Relaxed structures from a DFT study of these cases:
- a Ga dangling bond (backed by three N) with added S near the interface of Si3N4 on the polar faces of GaN
- a Ga dangling bond (backed by three N) near the interface of Si3N4 on the polar faces of GaN

They can include metastable forms and reference structures, such as a clean host or a free molecule. Learned potentials proposed many of the starting structures, and made any amorphous part.

A periodic cell (Ga75H20N146SSi50, charge +1), relaxed in r2SCAN:
292
Lattice="11.4786 0 0 -0.4415 11.4701 0 -0.2932 -0.2245 23.9293" pbc="T T T"
H 7.205 10.31 0.024
N 10.151 1.236 0.467
N 0.031 6.631 0.543
N 9.179 4.412 0.69
N 1.677 0.433 0.829
N 6.985 1.969 0.792
N 3.84 2.714 0.838
N 0.76 3.565 0.843
N 6.122 4.982 0.76
N 2.159 8.857 0.824
N 10.528 9.636 0.779
N 4.296 11.096 0.775
N 3.051 5.776 0.855
N 8.295 7.355 0.92
N 5.256 8.079 0.886
N 7.404 10.405 1.009
Ga 8.722 2.508 1.264
Ga 10.126 7.839 1.343
Ga 9.219 10.966 1.321
Ga 0.402 1.679 1.369
Ga 5.687 3.174 1.411
Ga 10.946 4.876 1.422
Ga 4.743 6.263 1.411
Ga 1.781 7.029 1.365
Ga 0.832 10.183 1.378
Ga 6.521 0.28 1.452
Ga 3.362 0.901 1.452
Ga 2.582 4.088 1.465
Ga 7.835 5.564 1.459
Ga 3.909 9.339 1.483
Ga 6.989 8.613 1.554
N 0.343 1.736 3.337
N 8.782 2.504 3.269
N 10.955 4.829 3.338
N 1.681 7.083 3.345
N 10.093 7.839 3.304
N 9.205 10.932 3.292
N 6.519 0.195 3.4
N 3.46 0.943 3.399
N 5.642 3.257 3.367
N 2.56 3.998 3.404
N 7.861 5.545 3.377
N 4.802 6.312 3.378
N 3.898 9.36 3.402
N 0.801 10.118 3.351
N 6.989 8.607 3.456
Ga 1.668 0.442 3.981
Ga 10.075 1.231 3.983
Ga 6.998 1.994 3.958
Ga 3.888 2.729 4.022
Ga 0.791 3.507 3.99
Ga 9.198 4.266 3.98
Ga 6.088 5.027 4.017
Ga 3.013 5.803 3.979
Ga -0.063 6.598 4.011
Ga 8.338 7.33 4.011
Ga 5.216 8.078 4.05
Ga 2.11 8.855 4.008
Ga 10.516 9.639 3.964
Ga 7.441 10.42 4
Ga 4.329 11.151 4.049
N 10.069 1.213 5.944
N 6.99 1.98 5.925
N 0.791 3.504 5.942
N 9.198 4.266 5.931
N 3.007 5.796 5.942
N 10.505 9.633 5.922
N 1.667 0.444 5.953
N 3.884 2.733 5.973
N 6.097 5.025 5.958
N -0.082 6.573 5.958
N 8.324 7.333 5.952
N 5.21 8.084 5.983
N 2.115 8.86 5.955
N 7.435 10.402 5.951
N 4.325 11.148 5.994
Ga 6.545 0.2 6.583
Ga 3.427 0.954 6.606
Ga 0.354 1.725 6.595
Ga 8.743 2.485 6.577
Ga 5.657 3.236 6.581
Ga 2.557 4.016 6.584
Ga 10.962 4.779 6.583
Ga 7.865 5.543 6.559
Ga 4.767 6.29 6.596
Ga 1.697 7.073 6.587
Ga 10.084 7.864 6.591
Ga 6.985 8.613 6.568
Ga 3.876 9.355 6.598
Ga 0.788 10.128 6.591
Ga 9.197 10.9 6.595
N 6.534 0.184 8.545
N 8.733 2.487 8.532
N 5.649 3.225 8.533
N 2.552 4.008 8.543
N 10.973 4.774 8.539
N 7.858 5.55 8.498
N 4.767 6.274 8.546
N 1.701 7.07 8.533
N 10.086 7.88 8.542
N 6.973 8.61 8.514
N 3.87 9.335 8.539
N 3.416 0.95 8.572
N 0.351 1.721 8.564
N 0.786 10.107 8.557
N 9.194 10.894 8.559
Ga 9.185 4.288 9.119
Ga -0.071 6.583 9.13
Ga 8.311 7.338 9.112
Ga 5.212 8.066 9.14
Ga 4.31 11.118 9.133
Ga 1.641 0.409 9.199
Ga 10.057 1.216 9.175
Ga 6.97 1.967 9.181
Ga 3.878 2.752 9.176
Ga 0.813 3.495 9.224
Ga 6.108 5.004 9.154
Ga 2.995 5.781 9.196
Ga 2.113 8.841 9.212
Ga 7.422 10.38 9.17
Ga 10.517 9.652 9.258
N 9.183 4.325 11.049
N 8.321 7.357 11.029
N 10.029 1.231 11.123
N 3.869 2.752 11.146
N 6.117 4.965 11.107
N 2.991 5.764 11.147
N -0.07 6.609 11.054
N 5.22 8.035 11.082
N 7.406 10.374 11.141
N 4.263 11.082 11.074
N 1.608 0.367 11.166
N 6.971 1.948 11.154
N 0.811 3.492 11.232
N 2.122 8.809 11.18
N 10.51 9.704 11.295
Ga 3.374 0.95 11.58
Ga 10.952 4.84 11.634
Ga 6.462 0.139 11.703
Ga 8.748 2.555 11.687
Ga 7.848 5.605 11.702
Ga 4.778 6.234 11.708
Ga 10.07 7.859 11.72
Ga 6.978 8.569 11.701
Ga 0.314 1.681 11.824
Ga 5.644 3.198 11.785
Ga 1.67 7.015 11.813
Ga 3.905 9.275 11.754
Ga 9.103 10.98 11.821
Ga 2.576 4.026 11.941
Ga 0.864 10.043 11.985
H 0.229 1.45 13.374
N 6.166 -0.052 13.539
N 8.967 2.952 13.549
N 10.836 5.137 13.595
N 8.094 5.762 13.613
N 4.97 6.08 13.61
N 10.02 7.765 13.623
N 6.982 8.255 13.594
N 1.446 7 13.743
S 3.563 0.469 13.777
N 2.921 4.166 13.837
N 4.023 8.655 13.754
N 9.044 0.02 13.948
N 5.57 3.129 13.854
H 0.026 4.458 13.965
N 1.338 9.616 13.993
H 6.538 3.387 14.072
Si 9.168 4.573 14.067
Si 8.412 7.399 14.142
H 4.215 9.595 14.134
Si 5.484 7.588 14.195
Si -0.184 6.79 14.26
Si 4.539 4.612 14.366
H 9.378 11.025 14.437
Si 2.345 8.266 14.486
Si 5.559 1.266 14.593
H 0.434 2.445 14.561
Si 6.983 11.154 14.635
Si 8.753 1.735 14.687
N 2.322 0.664 14.956
Si 1.046 10.674 15.224
N 7.221 1.367 15.264
N 0.569 3.118 15.324
Si 2.189 3.77 15.326
N 9.236 4.41 15.736
N -0.59 10.964 15.753
N 3.485 2.725 15.935
N 5.717 7.647 15.906
N 8.513 7.858 15.851
N -0.345 6.782 16.015
N 6.689 10.169 15.975
N 4.857 0.447 16.112
N 9.814 1.915 16.071
N 4.721 4.863 16.096
Si 10.57 3.476 16.219
N 2.799 8.062 16.196
H 9.097 5.223 16.319
Si 3.268 1.134 16.354
N 1.932 5.174 16.4
Si 7.079 8.565 16.453
Si 10.902 0.852 16.621
Si 9.864 7.61 16.887
Si 4.399 7.903 16.908
N 1.454 10.227 16.916
Si 4.626 3.395 17.041
Si 5.403 10.829 17.016
H 6.47 2.08 17.072
Si 3.432 5.388 17.192
Si 0.507 5.733 17.166
Si -0.175 10.291 17.361
Si 2.593 9.2 17.613
N 4.33 9.537 17.564
N 11.051 4.202 17.652
N 5.793 2.414 17.766
H 6.842 6.054 17.834
N 2.483 1.372 17.851
N 10.412 8.992 17.885
N 9.43 6.478 18.089
N 4.051 6.686 18.102
N 6.948 0.125 18.24
N -0.187 0.342 18.168
N 3.519 4.023 18.226
N 7.131 8.752 18.174
H 2.121 0.595 18.378
N 0.628 6.742 18.589
H 8.693 2.144 18.832
Si 7.96 6.006 18.79
Si 2.67 2.739 18.916
Si 7.413 10.331 18.932
Si 10.06 3.883 19.104
Si 5.966 1.289 19.177
N 9.63 2.197 19.222
N 8.37 4.438 19.342
N 2.118 8.863 19.318
Si 10.595 6.509 19.38
Si 10.309 0.681 19.617
Si 10.162 9.296 19.629
N 9.003 10.635 19.571
Si 6.517 8.103 19.736
Si 4.286 6.261 19.823
N 5.004 -0.073 19.938
Si 1.627 7.269 19.942
N 1.318 3.023 19.977
N 3.851 2.276 20.057
N 10.949 4.981 20.094
N 5.443 4.894 20.163
N 2.578 5.858 20.284
N 7.526 6.85 20.256
N 9.922 7.781 20.3
N 4.906 7.904 20.275
N 6.653 9.727 20.344
N 6.429 2.478 20.405
N 2.162 0.325 20.486
Si 7.12 4.063 20.45
Si 1.148 4.655 20.631
N 0.011 9.888 20.591
Si 1.75 10.067 20.583
Si 4.906 3.356 20.746
Si 3.802 0.735 20.782
Si 4.805 9.727 20.811
Si 1.156 1.595 21.077
N 11.016 0.916 21.229
H -0.361 10.658 21.16
Si 8.722 7.377 21.473
H 0.18 8.231 21.522
N 0.72 7.367 21.559
N 3.157 9.88 21.669
Si 7.279 10.088 21.94
N 8.377 0.291 22.144
N 7.367 4.325 22.183
N 0.79 4.828 22.334
N 8.236 8.747 22.33
H 7.56 0.842 22.435
N 4.51 3.636 22.397
N 9.565 6.031 22.358
N 5.542 10.149 22.412
N 4.089 0.944 22.457
N 1.691 2.304 22.548
N 10.124 3.039 22.532
Si 9.802 1.267 22.571
H 5.476 6.121 22.558
Si -0.148 6.238 22.657
Si 8.972 4.407 22.848
Si 5.779 4.727 22.942
Si 4.062 10.835 22.961
Si 3.438 2.407 23.051
Si 0.388 3.354 23.054
H 1.923 8.625 23.732
H 10.152 9.392 23.688
H 7.947 7.282 23.839
H 5 7.903 23.795

A periodic cell (Ga75H20N146SSi50, net moment 1 μB), relaxed in r2SCAN:
292
Lattice="11.4786 0 0 -0.4415 11.4701 0 -0.2932 -0.2245 23.9293" pbc="T T T"
H 7.229 10.322 0.022
N 10.161 1.235 0.444
N 0.03 6.635 0.549
N 9.185 4.41 0.696
N 1.687 0.437 0.839
N 6.994 1.974 0.798
N 0.758 3.571 0.844
N 6.128 4.99 0.773
N 2.169 8.86 0.82
N 10.539 9.639 0.772
N 4.302 11.098 0.787
N 3.835 2.715 0.852
N 3.056 5.78 0.859
N 8.305 7.358 0.923
N 5.264 8.083 0.886
N 7.417 10.412 1.01
Ga 8.74 2.505 1.246
Ga 10.134 7.845 1.34
Ga 9.234 10.977 1.305
Ga 6.529 0.282 1.443
Ga 0.404 1.683 1.355
Ga 5.691 3.178 1.403
Ga 10.95 4.882 1.423
Ga 4.75 6.268 1.408
Ga 1.784 7.034 1.356
Ga 0.842 10.185 1.371
Ga 3.372 0.903 1.456
Ga 2.58 4.092 1.462
Ga 7.845 5.566 1.458
Ga 7 8.619 1.544
Ga 3.918 9.342 1.483
N 0.361 1.746 3.332
N 8.803 2.51 3.262
N 10.971 4.838 3.341
N 1.695 7.093 3.34
N 10.111 7.851 3.301
N 0.819 10.127 3.346
N 9.228 10.943 3.285
N 6.539 0.203 3.396
N 3.477 0.953 3.404
N 5.658 3.267 3.363
N 2.572 4.009 3.404
N 7.88 5.554 3.377
N 4.817 6.32 3.375
N 7.009 8.616 3.448
N 3.913 9.367 3.402
Ga 7.02 2.005 3.943
Ga 1.683 0.453 3.974
Ga 10.096 1.242 3.979
Ga 3.906 2.742 4.015
Ga 0.806 3.514 3.99
Ga 9.216 4.272 3.976
Ga 6.107 5.036 4.009
Ga 3.028 5.813 3.973
Ga -0.047 6.608 4.009
Ga 8.359 7.339 4.003
Ga 5.237 8.085 4.036
Ga 2.123 8.864 4.001
Ga 10.537 9.649 3.96
Ga 7.465 10.43 3.986
Ga 4.349 11.161 4.041
N 1.693 0.46 5.948
N 10.102 1.23 5.943
N 7.021 1.999 5.912
N 0.817 3.515 5.946
N 9.225 4.279 5.928
N 6.125 5.04 5.95
N 3.029 5.812 5.937
N 8.357 7.346 5.943
N 2.132 8.875 5.946
N 10.541 9.648 5.92
N 7.472 10.415 5.936
N 3.912 2.753 5.965
N -0.058 6.586 5.955
N 5.24 8.093 5.966
N 4.354 11.163 5.987
Ga 7.016 8.624 6.548
Ga 6.583 0.217 6.558
Ga 3.452 0.976 6.592
Ga 0.388 1.737 6.609
Ga 8.774 2.498 6.576
Ga 5.687 3.252 6.572
Ga 2.583 4.032 6.584
Ga 10.988 4.794 6.583
Ga 7.894 5.558 6.552
Ga 4.792 6.303 6.585
Ga 1.719 7.09 6.583
Ga 10.113 7.882 6.591
Ga 3.9 9.36 6.567
Ga 0.819 10.151 6.602
Ga 9.234 10.915 6.586
N 6.588 0.204 8.515
N 8.773 2.502 8.532
N 5.687 3.249 8.523
N 2.585 4.028 8.543
N 11.005 4.795 8.536
N 7.895 5.571 8.489
N 4.798 6.291 8.531
N 1.725 7.093 8.525
N 10.122 7.909 8.542
N 7.012 8.622 8.488
N 3.897 9.335 8.495
N 9.247 10.914 8.544
N 3.461 0.981 8.551
N 0.401 1.734 8.585
N 0.833 10.148 8.574
Ga 4.351 11.122 9.046
Ga 9.218 4.308 9.12
Ga 6.143 5.029 9.148
Ga -0.043 6.604 9.135
Ga 8.348 7.357 9.112
Ga 5.249 8.087 9.111
Ga 7.479 10.388 9.129
Ga 1.715 0.442 9.245
Ga 10.1 1.23 9.183
Ga 7.004 1.992 9.171
Ga 3.92 2.778 9.18
Ga 0.845 3.52 9.232
Ga 3.022 5.808 9.187
Ga 2.149 8.861 9.21
Ga 10.565 9.68 9.274
N 4.34 11.05 10.946
N 9.208 4.345 11.043
N 8.361 7.382 11.027
N 5.268 8.059 11.045
N 10.085 1.243 11.128
N 3.922 2.786 11.149
N 6.154 5.004 11.091
N 3.014 5.805 11.131
N -0.048 6.637 11.055
N 7.487 10.371 11.086
N 1.759 0.425 11.246
N 6.997 1.967 11.155
N 0.839 3.527 11.231
N 2.164 8.836 11.17
N 10.58 9.746 11.313
Ga 6.536 0.125 11.565
Ga 3.58 0.948 11.59
Ga 8.789 2.568 11.685
Ga 10.969 4.87 11.652
Ga 7.88 5.633 11.708
Ga 4.809 6.277 11.677
Ga 10.103 7.9 11.734
Ga 7.014 8.592 11.693
Ga 3.96 9.284 11.72
Ga 0.38 1.71 11.842
Ga 5.69 3.252 11.822
Ga 1.687 7.052 11.817
Ga 9.144 10.996 11.843
Ga 2.607 4.062 11.921
Ga 0.95 10.099 12.021
N 5.594 11.114 13.337
H 0.248 1.481 13.376
N 8.956 2.948 13.533
N 10.791 5.192 13.586
N 8.073 5.777 13.631
N 4.949 6.221 13.569
N 9.989 7.813 13.629
N 6.986 8.306 13.586
S 4.562 0.498 13.666
N 1.393 7.109 13.738
N 4.018 8.712 13.737
N 5.623 3.437 13.842
N 2.934 4.288 13.798
N 8.888 -0.021 13.925
H 6.566 3.785 14.048
H -0.021 4.525 14.008
N 1.517 9.788 13.97
Si 9.146 4.569 14.073
H 4.157 9.645 14.136
Si 8.388 7.428 14.155
Si 5.475 7.689 14.19
Si 4.524 4.785 14.33
Si -0.228 6.829 14.269
H 0.431 2.63 14.455
Si 2.362 8.322 14.487
H 9.158 10.916 14.468
Si 6.774 11.19 14.599
Si 8.773 1.692 14.663
N 7.127 1.388 15.109
Si 5.441 1.936 15.098
N 0.537 3.366 15.157
Si 2.172 3.876 15.266
Si 0.876 10.582 15.272
N 1.507 0.785 15.553
N 9.179 4.313 15.74
N 10.645 10.619 15.682
N 3.4 2.667 15.811
N 10.036 1.808 15.885
N 5.683 7.674 15.901
N 8.452 7.883 15.86
N -0.409 6.771 16.018
N 6.518 10.221 15.962
N 4.653 4.876 16.058
Si 10.582 3.429 16.168
N 2.798 8.038 16.174
N 4.635 0.507 16.317
Si -0.153 0.78 16.271
Si 2.983 1.146 16.42
H 9.032 5.105 16.352
N 1.928 5.208 16.412
Si 7.018 8.628 16.444
Si 4.666 3.333 16.94
Si 9.784 7.578 16.904
Si 4.365 7.899 16.918
N 1.274 10.008 16.915
Si 5.242 10.855 17.074
Si 3.432 5.359 17.207
Si 0.475 5.722 17.157
H 6.578 2.175 17.295
Si -0.381 10.18 17.306
N 11.037 4.179 17.614
Si 2.503 9.149 17.625
N 4.246 9.511 17.61
N 5.814 2.477 17.898
H 6.792 6.029 17.853
N -0.186 0.299 18.005
N 2.413 1.429 17.983
N 10.291 8.9 17.956
N 9.379 6.42 18.091
N 4.046 6.666 18.111
N 3.544 3.961 18.16
N 7.085 8.775 18.162
N 6.888 0.128 18.255
H 1.704 0.79 18.315
N 0.594 6.724 18.59
H 8.723 2.116 18.682
Si 7.913 5.972 18.806
Si 7.388 10.349 18.926
Si 2.681 2.767 18.963
N 9.626 2.186 19.145
Si 10.044 3.868 19.065
Si 5.942 1.28 19.243
Si 10.351 0.669 19.442
N 8.341 4.41 19.356
Si 10.554 6.494 19.373
N 2.084 8.833 19.356
N 8.988 10.649 19.547
Si 6.494 8.111 19.724
Si 10.116 9.279 19.664
Si 4.269 6.256 19.831
Si 1.594 7.252 19.947
N 4.981 -0.079 19.983
N 1.317 3.043 20.006
N 3.839 2.288 20.119
N 10.917 4.961 20.083
N 5.424 4.884 20.198
N 2.554 5.842 20.277
N 7.495 6.851 20.255
N 9.899 7.752 20.327
N 4.889 7.902 20.285
N 6.639 9.726 20.344
N 2.136 0.311 20.534
N 6.419 2.452 20.494
Si 7.11 4.032 20.473
Si 1.117 4.655 20.633
N -0.031 9.878 20.625
Si 1.713 10.055 20.602
Si 3.768 0.733 20.804
Si 4.902 3.351 20.798
Si 4.779 9.716 20.824
N 10.989 0.936 21.148
Si 1.132 1.597 21.071
H -0.394 10.693 21.136
Si 8.692 7.36 21.479
H 0.167 8.225 21.531
N 0.703 7.358 21.573
N 3.135 9.864 21.694
Si 7.261 10.077 21.937
N 8.363 0.273 22.154
N 7.357 4.332 22.203
N 0.765 4.829 22.338
N 8.211 8.732 22.339
N 4.497 3.643 22.442
N 9.546 6.024 22.375
N 5.528 10.134 22.425
H 7.554 0.825 22.464
N 4.071 0.938 22.483
Si 9.798 1.257 22.504
N 10.111 3.033 22.528
N 1.668 2.295 22.56
H 5.465 6.132 22.579
Si -0.167 6.237 22.658
Si 8.965 4.401 22.851
Si 5.772 4.737 22.954
Si 4.048 10.826 22.966
Si 3.418 2.402 23.062
Si 0.372 3.351 23.052
H 1.937 8.632 23.727
H 10.169 9.394 23.68
H 7.96 7.288 23.841
H 5.007 7.913 23.795

A periodic cell (Ga75H20N146SSi50, charge +3), relaxed in r2SCAN:
292
Lattice="11.4786 0 0 -0.4415 11.4701 0 -0.2932 -0.2245 23.9293" pbc="T T T"
H 7.206 10.309 0.017
N 10.156 1.252 0.448
N 0.031 6.649 0.541
N 9.181 4.43 0.681
N 6.986 1.982 0.794
N 3.843 2.728 0.839
N 0.759 3.582 0.842
N 6.123 4.995 0.762
N 2.164 8.87 0.816
N 10.53 9.65 0.77
N 4.3 11.106 0.772
N 1.679 0.455 0.882
N 3.047 5.785 0.909
N 8.294 7.367 0.914
N 5.256 8.091 0.881
N 7.406 10.416 1
Ga 8.728 2.522 1.255
Ga 10.119 7.855 1.342
Ga 9.219 10.979 1.31
Ga 0.378 1.708 1.373
Ga 5.692 3.189 1.416
Ga 10.942 4.893 1.423
Ga 4.765 6.281 1.416
Ga 1.761 7.056 1.374
Ga 0.827 10.178 1.374
Ga 6.53 0.287 1.452
Ga 3.39 0.916 1.46
Ga 2.572 4.072 1.476
Ga 7.84 5.577 1.461
Ga 3.913 9.35 1.484
Ga 6.992 8.625 1.553
N 0.344 1.742 3.335
N 8.784 2.51 3.262
N 10.955 4.835 3.337
N 1.682 7.088 3.344
N 10.093 7.847 3.3
N 0.804 10.127 3.344
N 9.206 10.939 3.284
N 6.522 0.201 3.398
N 3.462 0.948 3.402
N 5.644 3.262 3.369
N 2.561 4.005 3.407
N 7.862 5.552 3.376
N 4.799 6.317 3.376
N 3.899 9.367 3.4
N 6.99 8.612 3.454
Ga 1.67 0.449 3.985
Ga 10.071 1.234 3.981
Ga 7.003 1.998 3.959
Ga 3.893 2.734 4.027
Ga 0.787 3.514 3.993
Ga 9.197 4.27 3.979
Ga 6.092 5.031 4.018
Ga 3.013 5.809 3.987
Ga -0.068 6.603 4.011
Ga 8.338 7.335 4.012
Ga 5.219 8.085 4.049
Ga 2.114 8.863 4.007
Ga 10.512 9.646 3.96
Ga 7.444 10.425 3.998
Ga 4.336 11.155 4.051
N 10.07 1.212 5.942
N 6.992 1.98 5.926
N 0.792 3.502 5.944
N 9.197 4.265 5.929
N 3.006 5.794 5.944
N 10.507 9.634 5.918
N 7.437 10.402 5.95
N 1.67 0.443 5.956
N 3.885 2.73 5.977
N 6.096 5.024 5.958
N -0.08 6.572 5.955
N 8.325 7.332 5.952
N 5.21 8.081 5.982
N 2.114 8.858 5.953
N 4.327 11.148 5.997
Ga 6.55 0.199 6.582
Ga 3.429 0.951 6.609
Ga 0.353 1.722 6.594
Ga 8.746 2.484 6.577
Ga 5.66 3.235 6.58
Ga 2.557 4.013 6.584
Ga 10.96 4.779 6.58
Ga 7.867 5.542 6.558
Ga 4.766 6.288 6.596
Ga 1.695 7.07 6.587
Ga 10.084 7.863 6.586
Ga 6.986 8.612 6.565
Ga 3.877 9.352 6.592
Ga 0.787 10.126 6.588
Ga 9.198 10.899 6.594
N 6.539 0.179 8.549
N 8.737 2.478 8.536
N 5.648 3.219 8.537
N 2.553 3.996 8.546
N 10.972 4.767 8.537
N 7.858 5.541 8.5
N 4.763 6.263 8.548
N 1.7 7.058 8.534
N 10.088 7.872 8.539
N 6.972 8.605 8.514
N 3.87 9.325 8.537
N 3.42 0.94 8.587
N 0.351 1.713 8.568
N 0.788 10.101 8.558
N 9.194 10.888 8.563
Ga 9.186 4.279 9.119
Ga 6.107 4.999 9.149
Ga -0.073 6.574 9.127
Ga 8.312 7.331 9.104
Ga 5.213 8.054 9.132
Ga 4.322 11.102 9.119
Ga 1.637 0.4 9.192
Ga 10.057 1.208 9.179
Ga 6.975 1.965 9.176
Ga 3.881 2.747 9.174
Ga 0.81 3.49 9.215
Ga 2.992 5.769 9.197
Ga 2.113 8.829 9.202
Ga 10.516 9.641 9.25
Ga 7.425 10.37 9.168
N 8.32 7.349 11.022
N 10.037 1.217 11.139
N 9.182 4.309 11.055
N 6.114 4.955 11.109
N -0.074 6.592 11.057
N 5.217 8.013 11.077
N 4.279 11.054 11.078
N 1.612 0.355 11.183
N 6.973 1.948 11.159
N 3.868 2.73 11.166
N 0.804 3.485 11.223
N 2.983 5.735 11.158
N 2.12 8.79 11.17
N 7.403 10.364 11.153
N 10.512 9.689 11.292
Ga 3.39 0.911 11.516
Ga 10.947 4.828 11.63
Ga 6.473 0.144 11.682
Ga 8.754 2.541 11.701
Ga 7.849 5.597 11.686
Ga 4.77 6.215 11.702
Ga 10.068 7.845 11.713
Ga 6.973 8.55 11.694
Ga 3.901 9.24 11.739
Ga 0.32 1.682 11.821
Ga 5.647 3.197 11.782
Ga 1.665 6.998 11.805
Ga 9.111 10.96 11.812
Ga 2.554 3.999 11.944
Ga 0.861 10.021 11.972
H 0.277 1.545 13.389
N 6.153 0.051 13.546
N 8.975 2.928 13.571
N 10.847 5.1 13.628
N 8.097 5.75 13.593
N 4.913 6.059 13.614
N 10.019 7.741 13.616
N 6.962 8.225 13.587
N 1.443 6.991 13.739
S 3.618 0.541 13.792
N 4.022 8.641 13.751
N 5.548 3.15 13.884
N 2.835 4.087 13.884
H 0.067 4.43 13.941
N 9.03 0.012 13.984
N 1.371 9.626 13.959
H 6.505 3.461 14.094
Si 9.156 4.555 14.06
Si 8.406 7.387 14.133
Si 5.469 7.56 14.197
H 4.215 9.568 14.154
Si -0.185 6.779 14.263
Si 4.474 4.605 14.381
Si 2.343 8.256 14.475
H 9.367 11.02 14.477
Si 5.567 1.35 14.627
H 0.37 2.38 14.642
Si 8.786 1.719 14.727
Si 6.971 11.159 14.653
N 2.427 0.637 14.949
Si 1.07 10.679 15.19
N 7.219 1.377 15.26
Si 2.166 3.672 15.415
N 0.542 2.799 15.585
N 9.139 4.455 15.745
N -0.511 11.151 15.674
N 8.506 7.866 15.837
N 5.702 7.637 15.909
N 3.504 2.698 15.977
N -0.356 6.789 16.011
N 6.651 10.158 15.957
N 4.887 0.46 16.12
N 9.753 1.911 16.148
N 4.67 4.876 16.099
N 2.775 8.05 16.19
Si 10.388 3.495 16.31
H 9.052 5.32 16.265
Si 3.31 1.104 16.409
N 1.871 5.106 16.418
Si 7.068 8.56 16.444
Si 11.209 1.162 16.493
Si 9.871 7.663 16.873
Si 4.378 7.906 16.904
N 1.436 10.249 16.883
Si 5.404 10.821 17.029
H 6.513 2.129 17.099
Si 4.626 3.426 17.067
Si 3.384 5.398 17.197
Si 0.462 5.737 17.171
Si -0.227 10.437 17.286
N 4.302 9.547 17.541
Si 2.556 9.208 17.597
N 10.986 4.237 17.676
N 5.795 2.426 17.768
H 6.843 6.095 17.836
N 10.416 9.081 17.819
N 2.501 1.368 17.878
N -0.141 0.485 18.089
N 9.435 6.537 18.086
N 4.016 6.695 18.1
N 6.947 0.14 18.226
N 3.508 4.037 18.237
N 7.132 8.781 18.159
H 2.118 0.604 18.411
N 0.629 6.764 18.576
H 8.702 2.185 18.801
Si 7.968 6.058 18.786
Si 2.674 2.751 18.939
Si 7.441 10.363 18.915
Si 5.978 1.294 19.187
Si 10.037 3.923 19.154
N 9.608 2.249 19.256
N 8.364 4.492 19.347
N 2.115 8.882 19.307
Si 10.599 6.554 19.379
Si 10.346 0.741 19.539
N 9.036 10.693 19.513
Si 10.184 9.351 19.58
Si 6.528 8.142 19.726
Si 4.283 6.291 19.821
N 5.016 -0.049 19.938
Si 1.626 7.295 19.935
N 1.321 3.052 19.984
N 3.859 2.295 20.067
N 10.959 5.027 20.108
N 5.439 4.926 20.161
N 2.578 5.887 20.289
N 7.536 6.895 20.257
N 9.928 7.841 20.277
N 4.914 7.937 20.253
N 6.678 9.762 20.331
N 6.433 2.517 20.385
Si 7.116 4.11 20.449
N 2.173 0.351 20.489
Si 1.161 4.687 20.637
N 0.019 9.926 20.564
Si 1.754 10.092 20.57
Si 4.904 3.387 20.746
Si 3.811 0.752 20.79
Si 4.815 9.75 20.804
Si 1.155 1.613 21.075
H -0.362 10.696 21.128
N 11.019 0.948 21.195
N 0.713 7.396 21.55
Si 8.736 7.428 21.466
H 0.175 8.261 21.514
N 3.165 9.904 21.655
Si 7.292 10.123 21.932
N 8.376 0.325 22.129
N 7.366 4.354 22.181
N 0.803 4.854 22.343
N 9.569 6.065 22.346
N 8.253 8.789 22.331
H 7.562 0.873 22.432
N 4.509 3.66 22.399
N 5.551 10.167 22.401
N 4.102 0.961 22.463
Si 9.807 1.292 22.538
N 10.131 3.069 22.52
N 1.69 2.313 22.555
H 5.47 6.142 22.564
Si -0.148 6.264 22.655
Si 8.975 4.436 22.842
Si 5.781 4.75 22.946
Si 4.073 10.847 22.958
Si 3.445 2.421 23.051
Si 0.385 3.373 23.052
H 1.927 8.633 23.724
H 10.146 9.401 23.679
H 7.945 7.288 23.832
H 5.004 7.915 23.791
